First-principles data

(101) surface of α-cristobalite SiO2 with 4.9 Q³ silanols/nm², band of the O-H stretch of weakly hydrogen-bonded OH bonded to Si (3 modes per cell) at the reacting site before the step La-O-H* + HfCl4 → La-O-HfCl3* + HCl (earlier: LaCp3 binds at O-H and loses Cp as CpH, then H2O replaces the grafted group's Cp with OH, releasing CpH (twice)), in-plane cell area of 1.6 nm² by r2SCAN+rVV10 (remark: other bonds also changed, which the equation doesn't show) => mean length of the stretching bonds 0.964 Å, Cartesian force constant between the bond's two atoms (along the bond) 48.8 eV/Å², hydrogen-bond length from H to O 2.52 Å
gas-phase dissociation TiH(iPr)3 → Ti(iPr)3 + H by ωB97M-V//ωB97X-D3(BJ) (remark: not checked against measurements) => bond dissociation energy at 0 K 2.78 eV
pristine Si(100) in the p(2×2) asymmetric-dimer structure, band of the twist of CH2 bonded to C and N (mixed with the wag of CH2 bonded to C and N; 4 modes per cell) at the reacting site after the step Hf(NEtMe)4 → Hf(NEtMe)3* + NEtMe*, in-plane cell area of 1.2 nm² by r2SCAN+rVV10 (remark: not checked against measurements; the product may have lower forms) => infrared intensity (per cell, field normal to the surface) 1.4 km/mol
gas-phase ion-pair formation e⁻ + ZrCl3(hmds) → ZrCl3⁻ + hmds⁺ (rearranged) + e⁻, hmds: bis(trimethylsilyl)amido by r2SCAN-D4//ωB97X-D3(BJ) (remark: not checked against measurements; a ground state's spin is unsure) => thermochemical threshold energy at 0 K 8.92 eV
4H-silicon carbide, Sc–Ti defect pair (ScSi–TiSi), 4H polytype, charge 0, spin 1/2, on the quasi-cubic site of Si and the quasi-cubic site of Si, about C1 symmetry, nucleus: Sc with 4 C at 2.08 to 2.17 Å, part of the defect, 2.17 Å from the atom with the most spin by PBEsol on HSE06 geometries => net spin on the atom (in its Voronoi cell) 0.084 electrons
amorphous oxide with a metal composition of In:Ga:Zn = 4:1:1, O atom (bonded to 3 In; 2.29 Å from the defect) at an O vacancy with one H 2.9 Å away (charge -1; as H on metal; the missing O was bonded to 3 In and 1 Zn; the metals nearest to the vacant site are In at 1.9 Å, In at 2.1 Å, Zn at 2.2 Å, In at 2.2 Å and In at 3.6 Å) by HSE06 on r2SCAN geometries (remark: such values missed their lab check; a learned potential made the glass; it may ionize in a larger cell; metals trap two of the electrons, and in HSE06 such forms are almost never as stable as charge +1) => quadrupole coupling C_Q of ¹⁷O 3.86 MHz
amorphous oxide with a metal composition of In:Ga:Zn = 3:2:1, O atom (neighbours Ga at 1.91 Å (which has 5 O), In at 2.06 Å (6 O), In at 2.18 Å (6 O), In at 2.32 Å (6 O); 2.36 Å from the defect) at an O vacancy (charge +2; the missing O was bonded to 3 In and 1 Zn; nearest metals In at 2.3 Å, In at 2.3 Å, Zn at 2.5 Å, In at 2.5 Å and Ga at 3.4 Å) by DFT-r2SCAN (remark: such values missed their lab check; a learned potential made the glass; includes a lasting rearrangement of the glass) => quadrupole coupling C_Q of ¹⁷O 1.52 MHz, field-gradient asymmetry η 0.26
third transition state in the aqueous cleavage of the Si-Si bond of SiF-Si at a corner of a ten-atom cage cut from silicon and capped with H, as on a (111) face (a cluster model of silicon) by NH2O⁻, 3 further explicit waters, etchant at 1 mol/L, associative path; at this point: H transfer by B3LYP-D4/C-PCM => Si-Si distance (bond to the leaving group) 4.240 Å, magnitude of the imaginary frequency 902 cm-1
Ge on Si's site near the interface of pseudomorphic Si0.5Ge0.5 on Si(001), depth 0.7 Å in Si (interface 1), 1 Ge + 3 Si coordination by TASK (remark: one site in one model; shallow levels aren't counted) => stable charge across the gap of Si0.5Ge0.5 0.00 e
amorphous oxide with a metal composition of In:Ga:Zn = 2:1:1, In atom (bonded to 6 O; 3.91 Å from the defect) at an O vacancy (charge +2; the missing O was bonded to 2 Ga and 1 Zn; nearest metals Ga at 1.8 Å, Zn at 1.9 Å, Ga at 2.7 Å, Ga at 2.7 Å and Ga at 3.4 Å) by HSE06 on r2SCAN geometries (remark: such values missed their lab check, which had only other elements; a learned potential made the glass) => quadrupole coupling C_Q of ¹¹⁵In -146 MHz
tungsten (W) (space group Im-3m, cubic), iron replacing tungsten at the 71-degree mixed (1/2)⟨111⟩ dislocation, dislocation with b = 1/2⟨111⟩ lying along ⟨111⟩ in the (110) slip plane, defect–image distance 8.2 Å along the line by DFT-PBEsol => distance from Fe to its nearest atom (at the core) 2.39 Å, Löwdin charge of Fe (at the core) 0.36 e, Hirshfeld moment of Fe (at the core) 0.81 μB, distance of its best site from the core's centre 1.4 Å, excess Voronoi volume of its best site in the clean core -3.1 %
fully strained Si0.75Ge0.25 epilayer on (001)-oriented silicon, Si atom (bonded to 3 Si at 2.34 to 2.43 Å; 2.1 Å from the defect's centre; 7.6 Å into the Si0.75Ge0.25 from the other interface) at a Si vacancy (charge -2; 7.6 Å into the Si0.75Ge0.25 from the interface) in a stack by r2SCAN ΔSCF on HSE06 geometries (remark: atoms' shifts narrowly missed their lab check; one small model of the interface; the frozen core made Si's shifts 12% too large in test molecules) => core-level Si 2p binding-energy shift (relative to the mean line inside the Si0.75Ge0.25 without the defect) -0.90 eV
amorphous oxide with a metal composition of In:Ga:Zn = 1:3:2, O atom (bonded to 1 In and 2 Ga; 3.78 Å from the defect) at interstitial H (charge +1; as a hydroxyl; nearest metals Zn at 2.5 Å, Zn at 2.5 Å, In at 2.6 Å, In at 2.7 Å and In at 2.8 Å) by HSE06 on r2SCAN geometries (remark: such values missed their lab check; a learned potential made the glass; the sign means little, as η is near 1) => quadrupole coupling C_Q of ¹⁷O 3.31 MHz
Al3Ir (space group P6_3/mmc, hexagonal), self-supporting film (orientation (11-20), thickness 0.43 nm), 2 atomic layers thick, [1-100] transport direction, T = 300 K by PBEsol + non-self-consistent spin-orbit coupling on rescaled r2SCAN geometries (remark: not checked against measurements) => ballistic conductance per width (Fermi level shifted by -0.2 eV) 2.42 G₀/nm, ballistic conductance per width (Fermi level shifted by -0.1 eV) 1.92 G₀/nm, ballistic conductance per width (Fermi level shifted by +0.1 eV) 3.45 G₀/nm, ballistic conductance per width (Fermi level shifted by +0.2 eV) 3.09 G₀/nm
GaAlAs2 (P-4m2) containing 1.4×10²¹ Be atoms/cm³ in place of 12.5% of the Ga atoms, ordered alloy, neutral dopants in a periodic supercell, undoped r2SCAN lattice parameters, without SOC by LAK on r2SCAN geometries (remark: the same calculation in HSE06 missed its lab check) => optical effective mass along c (undoped host with as many holes in rigid bands) 0.527 m_e, optical effective mass perpendicular to c (undoped host with as many holes in rigid bands) 0.525 m_e
polar orthorhombic (Pca21) HfO2 with Mg on 6.25% of the cation sites and compensating vacancies on 3.12% of the O sites, (111) film at -2% biaxial strain, one quasi-random Hf30Mg2O62 cell, single domain, axis 1 the long one and 3 along the polarization as counted from fluorite by DFT (LDA) (remark: not checked against measurements) => elastic constant C11 421 GPa, elastic constant C22 411 GPa, elastic constant C33 410 GPa, elastic constant C23 150 GPa, elastic constant C13 146 GPa, elastic constant C12 182 GPa
B2H6 adsorption complex on clean Ti(0001), coverage 0.84 per nm², reacted: split into BH2 (on Ti), BH3 (on Ti) and H (on Ti), 3 B-H bonds opened by r2SCAN+rVV10 (remark: this method missed its lab check; the slab's magnetism is unchecked; the slab's magnetism is probably much exaggerated) => reactive adsorption energy from the gas (negative if exothermic) -4.70 eV
bare β-Si3N4(0001), B atom (in BF2; bonded to 2 F, and to N of the surface) of reacted BF3 (split into BF2 (on N and Si) and F (on Si)), coverage 0.67 per nm² by r2SCAN ΔSCF on r2SCAN+rVV10 geometries (remark: not checked against measurements; the surface is metastable, as it has a lower form; other products may be lower; less sure, as electrons probably drifted into a level that the hole pulls down) => core-level B 1s binding-energy shift (relative to B bonded to 3 F in gaseous BF3) -2.80 eV, final-state (screening) part of the B 1s shift (relative to B bonded to 3 F in gaseous BF3) -3.20 eV
aqueous Hf-O scission with H2O2 as the etching species (no O-O cleavage, Hf(OH)2F-OHf(OH)3 cluster for HfO2), 3 additional explicit H₂O, etchant at 1 mol L⁻¹, path starting with binding of the new group at the metal center by ωB97M-V/SMD//B3LYP-D4 (remark: this method missed its lab check; includes the metal's uptake of water; the metal may hold too few waters; forms with a further bridge, which can be much lower, were left out) => Gibbs energy of the third intermediate relative to the separated reactants (with the bond whole and a new group other than water on the metal, 25 °C) -133.9 kJ/mol, Gibbs energy of the fourth transition state relative to the separated reactants (Hf-O breaks, 25 °C) -70.6 kJ/mol, Gibbs energy of the product complex relative to the separated reactants (25 °C) -93.1 kJ/mol
HfCp(NMe2)3 adsorbed on bare GaN(10-10), coverage 0.55 per nm², reacted: split into HfC9H17N2 (on Ga and N) and C2H6N (on Ga), 4 Hf-C and 1 Hf-N bonds opened by RPBE-D3//r2SCAN+rVV10 (remark: not checked against measurements; other products may be lower) => reactive adsorption energy from the gas (negative if exothermic) -3.42 eV
loss of one I atom from adsorbed SiI2CH3 to the surface, forming SiICH3* and I*, on Si-terminated Mo5Si3(110) by optB88-vdW//rev-vdW-DF2 (remark: not checked against measurements) => reaction energy (each species adsorbed separately) -1.14 eV
O vacancy with added H near the HfO2/Ge(001) interface, depth 0.4 Å into a-HfO2 above interface 1, the upper Ge(001) face by DFT-HSE06 (remark: one site in one model) => net spin moment (charge state +2) 1 μB, length of the H atom's shortest bond, to Ge (charge state +2) 1.565 Å, intrinsic atomic orbital (IAO) charge of the H atom (charge state +2) -0.12 e, largest Hirshfeld spin of one atom, on Ge (charge state +2) 0.37 μB
Mg-substituted BAs (F-43m, B-site dopant fraction 3.12%, dopant concentration 1.1×10²¹ cm⁻³), periodically repeated neutral dopants, lattice constants fixed at the undoped r2SCAN values, no SOC by DFT-r2SCAN (remark: not checked against measurements) => shift of the valence band edge on doping (aligned at the host's cores) 0.247 eV, spectral weight kept by the valence band edge 81 %, share of the valence band edge on Mg 1.8 %, shift of the conduction band edge on doping (aligned at the host's cores) 0.069 eV, spectral weight kept by the conduction band edge 94 %, share of the conduction band edge on Mg 0.7 %
iridium (Ir) (space group Fm-3m, cubic), decohesion at a (111) layer of germanium atoms substituting for iridium, Γ_Ge = 3.91 nm⁻² (1 per 4 primitive 2D cells), cell charge q = 0, cleaved between atomic planes spaced by 2.22 Å by DFT-r2SCAN (remark: not checked against measurements) => change in the rigid work of separation per Ge atom (from the pure crystal's) -0.98 eV, peak traction (in rigid separation) 36.6 GPa, relative change in the peak traction (from the pure crystal's) -13.8 %
IGZO (InGaZnO4) (space group P2/m, monoclinic), substitutional W impurity at the Ga site (WGa), Ga and Zn ordered in rows, charge +2, spin 1/2, about Cs symmetry, nucleus: O with 1 W at 1.86 Å and 2 Zn at 2.06 Å, 1.86 Å from the atom with the most spin by DFT-HSE06 (remark: sensitive to the k-mesh) => principal ¹⁷O hyperfine value (smallest in size) 9.15 MHz, principal ¹⁷O hyperfine value (middle in size) 9.92 MHz, principal ¹⁷O hyperfine value (largest in size) -27.6 MHz, core-polarization part of the isotropic ¹⁷O hyperfine coupling 7.07 MHz
Ru(0001) surface with a monolayer of hydrogen adsorbed at fcc hollow sites, surface Ru atom (bonded to 3 H and 9 Ru, and to Si of the adsorbate; 0.2 Å above the adsorbate-free surface's top heavy atom) beside intact adsorbed SiF2, areal coverage of 0.99 per square nanometer by r2SCAN ΔSCF on r2SCAN+rVV10 geometries (remark: its lab check passed, but had no case like this; a bond of the surface opens) => core-level Ru 3d5/2 binding energy (from the Fermi level, calibrated to one measured line) 280.04 eV, core-level Ru 3d5/2 binding-energy shift (relative to the substrate's own line) 0.04 eV, initial-state part of the Ru 3d5/2 shift (relative to the substrate's own line) -0.07 eV, final-state (screening) part of the Ru 3d5/2 shift (relative to the substrate's own line) 0.11 eV
bare α-Al2O3(0001), reaction AlCl3* + N2H4(g) → AlCl3(N2H4)* at a top Al atom (originally bonded to 3 O), 1.37 nm² cell by HSE06-D3(BJ)//r2SCAN+rVV10 (remark: not checked against measurements; a state may be metastable) => reaction energy of the ligand's uptake 1.07 eV
silver (Ag) (space group Fm-3m, cubic), interstitial fluorine atom at the 1/2⟨110⟩ edge dislocation, dislocation with b = 1/2⟨110⟩ lying along ⟨112⟩ in the (111) slip plane, defect–image distance 9.9 Å along the line by DFT-PBEsol => distance from F to its nearest atom (in the bulk) 2.29 Å, Löwdin charge of F (in the bulk) -0.66 e
single Mo atom adsorbed on the Pt(111) surface at 1/4 ML I coverage by r2SCAN+rVV10 (remark: this method missed its lab check on metal adatoms; functionals disagree on its spin; the slab's magnetism may be an artefact; the added element's arrangement is assumed) => adsorption energy from the free atom (negative if bound) -5.438 eV
amorphous In-Ga-Zn oxide (In:Ga:Zn = 1:1:4), O atom (neighbours Zn at 1.94 Å (which has 4 O), Zn at 2.02 Å (4 O), Zn at 2.13 Å (3 O), In at 2.15 Å (5 O); 2.59 Å from the defect) at an O vacancy (charge 0; the missing O was bonded to 1 In and 3 Zn; nearest metals Zn at 1.5 Å, Zn at 1.6 Å, Zn at 1.6 Å, In at 2.4 Å and Zn at 3.6 Å), 1 eV broadening, energy scale calibrated to ZnO's measured peak by r2SCAN with half a core hole (remark: such values missed their lab check; a learned potential made the glass) => onset of the O K-edge absorption (where the cross-section reaches 0.25 Mb) 531.67 eV, centroid of the O K-edge absorption (over 528 to 548 eV) 538.58 eV, peak energy of the O K-edge absorption (1st of 2 peaks) 534.9 eV, peak energy of the O K-edge absorption (2nd of 2 peaks) 541.9 eV
bixbyite In2O3 (space group Ia-3), Al on In's site next to Al on In's site, charge +1, spin 1/2, on the In site with 6 O at a mean 2.18 Å and the In site with 6 O at a mean 2.19 Å, about C1 symmetry, nucleus: In with 6 O at 2.13 to 2.25 Å, 3.88 Å from the atom with the most spin by DFT-HSE06 (remark: the isotropic part lacks core polarization) => principal ¹¹⁵In hyperfine value (smallest in size) -47.0 MHz, principal ¹¹⁵In hyperfine value (middle in size) -51.8 MHz, principal ¹¹⁵In hyperfine value (largest in size) -52.7 MHz
rutile titanium dioxide, substitutional Ir impurity at the Ti site (IrTi), total magnetization (μB): 3 for q = +2, 2 for q = +1 by DD-r2SCAN + one-dimensional multiphonon theory with HSE06 coupling (remark: depends on the cell's size; the host also self-traps holes; from an extrapolated curve; other routes probably dominate; such values missed their lab check badly, and real capture can be far faster) => direct multiphonon capture cross-section at 300 K (hole capture at charge +1) 2.4e-19 cm²